| crystal | space group | method | remark | heat of formation [eV atom⁻¹] |
|---|---|---|---|---|
| Li4AuInGe2 | #166 | revPBE | doubtful: it includes the strain energy of another functional's geometry | -0.30 |
| Bi2CoAlO6 | #25 | rev-vdW-DF2 | not the ground state | -1.71 |